Simulation summary

Within r2SCAN, HfAg5 (C2/m) is found to have a σ_abs/V for a small spherical nanoparticle in water at λ = 400–700 nm of 18 μm²/μm³ and a σ_abs/V for a small spherical nanoparticle in water at λ = 700–1350 nm of 6.3 μm²/μm³.
LaMgPt₂Ga (I-4m2, No. 119) was studied in r2SCAN, where its σ_abs/V for a small spherical nanoparticle in water at λ = 400–700 nm equals 22 μm²/μm³ and its σ_abs/V for a small spherical nanoparticle in water at λ = 700–1350 nm equals 4.9 μm²/μm³.
Within r2SCAN, La₂Cu₄AuSi₃ (P-4m2, No. 115) is found to have a σ_abs/V for a small spherical nanoparticle in water at λ = 400–700 nm of 18 μm²/μm³ and a σ_abs/V for a small spherical nanoparticle in water at λ = 700–1350 nm of 5.9 μm²/μm³.
Within r2SCAN, La₂Pd₂Sb (P4/mbm, No. 127) is found to have a σ_abs/V for a small spherical nanoparticle in water at λ = 400–700 nm of 16 μm²/μm³ and a σ_abs/V for a small spherical nanoparticle in water at λ = 700–1350 nm of 5.5 μm²/μm³.
VSi₂ (Fddd, No. 70) was studied in r2SCAN, where its σ_abs/V for a small spherical nanoparticle in water at λ = 400–700 nm equals 8.9 μm²/μm³ and its σ_abs/V for a small spherical nanoparticle in water at λ = 700–1350 nm equals 2.7 μm²/μm³.
Within r2SCAN, CaCuAgSn₂ (I-4m2, No. 119) is found to have a σ_abs/V for a small spherical nanoparticle in water at λ = 400–700 nm of 16 μm²/μm³ and a σ_abs/V for a small spherical nanoparticle in water at λ = 700–1350 nm of 11 μm²/μm³.
Ca₂HfTiP₄ (P2/m, No. 10) was studied in r2SCAN, where its σ_abs/V for a small spherical nanoparticle in water at λ = 400–700 nm equals 15 μm²/μm³ and its σ_abs/V for a small spherical nanoparticle in water at λ = 700–1350 nm equals 5.2 μm²/μm³.
Y2ScZrO (P4/mmm) was studied in r2SCAN, where its σ_abs/V for a small spherical nanoparticle in water at λ = 400–700 nm equals 21 μm²/μm³ and its σ_abs/V for a small spherical nanoparticle in water at λ = 700–1350 nm equals 6.1 μm²/μm³.
Within r2SCAN, Ti₅B₆ (Cmmm, No. 65) is found to have a σ_abs/V for a small spherical nanoparticle in water at λ = 400–700 nm of 12 μm²/μm³ and a σ_abs/V for a small spherical nanoparticle in water at λ = 700–1350 nm of 6.6 μm²/μm³.
Zr₅Sb₃P (P6₃/mcm, No. 193) was studied in r2SCAN, where its σ_abs/V for a small spherical nanoparticle in water at λ = 400–700 nm equals 16 μm²/μm³ and its σ_abs/V for a small spherical nanoparticle in water at λ = 700–1350 nm equals 4.4 μm²/μm³.
Within r2SCAN, CaMgIn (Pnma, No. 62) is found to have a σ_abs/V for a small spherical nanoparticle in water at λ = 400–700 nm of 20 μm²/μm³ and a σ_abs/V for a small spherical nanoparticle in water at λ = 700–1350 nm of 5.4 μm²/μm³.
Ba₅SrZn₆ (Cmmm, No. 65) was studied in r2SCAN, where its σ_abs/V for a small spherical nanoparticle in water at λ = 400–700 nm equals 38 μm²/μm³ and its σ_abs/V for a small spherical nanoparticle in water at λ = 700–1350 nm equals 7.8 μm²/μm³.
Within r2SCAN, CaRh6SbAs3 (P-6m2) is found to have a σ_abs/V for a small spherical nanoparticle in water at λ = 400–700 nm of 14 μm²/μm³ and a σ_abs/V for a small spherical nanoparticle in water at λ = 700–1350 nm of 5.1 μm²/μm³.
Within r2SCAN, La8RhIr3Au3 (R-3m) is found to have a σ_abs/V for a small spherical nanoparticle in water at λ = 400–700 nm of 18 μm²/μm³ and a σ_abs/V for a small spherical nanoparticle in water at λ = 700–1350 nm of 6.0 μm²/μm³.
Within r2SCAN, Ti₆Sn₅ (P6₃/mmc, No. 194) is found to have a σ_abs/V for a small spherical nanoparticle in water at λ = 400–700 nm of 14 μm²/μm³ and a σ_abs/V for a small spherical nanoparticle in water at λ = 700–1350 nm of 5.9 μm²/μm³.
Within r2SCAN, RhZnSn₄ (I4/mcm, No. 140) is found to have a σ_abs/V for a small spherical nanoparticle in water at λ = 400–700 nm of 9.6 μm²/μm³ and a σ_abs/V for a small spherical nanoparticle in water at λ = 700–1350 nm of 3.1 μm²/μm³.